Formula & Case & Theory & Remark & Result \\
\hline
a-InGaZnO$_4$ (cooling rate 3 K/ps) & O atom (of a hydroxyl; neighbours Ga at 1.97 Å (which has 4 O), In at 2.23 Å (5 O), In at 2.58 Å (6 O); H at 0.993 Å; 0.99 Å from the defect) at interstitial H (charge -1; as a hydroxyl; nearest metals Ga at 2.3 Å, Ga at 2.5 Å, In at 2.7 Å, In at 2.9 Å and Ga at 2.9 Å) & HSE06 on r2SCAN geometries & such values missed their lab check; a learned potential made the glass; it may ionize in a larger cell; metals trap two of the electrons, and in HSE06 such forms are almost never as stable as charge +1; includes a lasting rearrangement of the glass & ¹⁷O quadrupolar coupling constant C_Q 4.67 MHz; asymmetry η$_Q$ of the quadrupole coupling tensor 0.63 \\
amorphous phase of In-Ga-Zn-O with 3:1:1 cation stoichiometry & O atom (bonded to 3 In and 1 Zn; 3.45 Å from the defect) at an O vacancy holding one H (charge +1; as H on metal; the missing O was bonded to 2 In and 2 Zn; nearest metals Zn at 2.0 Å, In at 2.1 Å, In at 2.4 Å, Zn at 2.6 Å and Zn at 3.1 Å) & r²SCAN & such values missed their lab check; a learned potential made the glass & ¹⁷O quadrupolar coupling constant C_Q 1.77 MHz; asymmetry η$_Q$ of the quadrupole coupling tensor 0.70 \\
amorphous phase of In-Ga-Zn-O with 2:1:1 cation stoichiometry & O atom (bonded to 2 In and 1 Ga; to 2 In and 2 Ga without the defect; 3.82 Å from the defect) at an O vacancy (charge +2; the missing O was bonded to 1 In, 2 Ga and 1 Zn; nearest metals Ga at 2.1 Å, Ga at 2.2 Å, In at 2.7 Å, Ga at 3.0 Å and Zn at 3.1 Å) & HSE06 on r2SCAN geometries & such values missed their lab check; a learned potential made the glass; includes a lasting rearrangement of the glass & ¹⁷O quadrupolar coupling constant C_Q 3.86 MHz \\